First-principles data

We ran r²SCAN+rVV10 on HgIn2S2 (space group P-3m1) and found that its calculated Kane energy of the transition across the least direct gap is 3.43 eV.
We ran DFT (r2SCAN) on alpha-lithium aluminium oxide and found that its calculated Kane energy of the transition across the least direct gap is 9.58 eV.
We ran r²SCAN+rVV10 on Cd1 Cs1 Sb1 (space group P63/mmc, no. 194) and found that its calculated Kane energy of the transition across the least direct gap is 10.71 eV and its calculated height of the onset of absorption above the band gap is 0.03 eV.
When F1 I2 Sb1 (space group Imm2, no. 44) is calculated with DFT (r2SCAN), the calculated Kane energy of the transition across the least direct gap is 1.45 eV.
We ran r²SCAN+rVV10 on In1 Sc1 Se6 Si2 (space group R3, no. 146) and found that its calculated Kane energy of the transition across the least direct gap is 0.45 eV and its calculated height of the onset of absorption above the band gap is 0.25 eV.
When As1 Rh1 Sb1 (space group P21/c, no. 14) (gap: HSE06, wavelength: 589, thickness: 500) is calculated with DFT (r2SCAN), the calculated Kane energy of the transition across the least direct gap is 0.17 eV.
We ran DFT (r2SCAN) on La2 O3 S2 Ti1 (space group Cm, no. 8) and found that its calculated Kane energy of the transition across the least direct gap is 0.26 eV.
When S2 Sn1 Zn1 (space group Pnma, no. 62) (gap: HSE06, wavelength: 589, thickness: 500) is calculated with DFT (r2SCAN), the calculated Kane energy of the transition across the least direct gap is 0.02 eV.
When Ag3 Na3 Sb2 (space group R-3m, no. 166) (gap: HSE06, wavelength: 589, thickness: 500) is calculated with DFT-PBE, the calculated Kane energy of the transition across the least direct gap is 4.33 eV.
When vacancy-ordered double perovskite cesium hexaiodoplatinate(IV) is calculated with r²SCAN+rVV10, the calculated Kane energy of the transition across the least direct gap is 0.00 eV and the calculated height of the onset of absorption above the band gap is 0.68 eV.
When gallium antimonate (space group Cmmm, no. 65) is calculated with r²SCAN+rVV10, the calculated Kane energy of the transition across the least direct gap is 0.00 eV.
We ran r²SCAN+rVV10 on Cd1 Cu1 Sb1 Se4 (space group I-4, no. 82) and found that its calculated Kane energy of the transition across the least direct gap is 3.06 eV.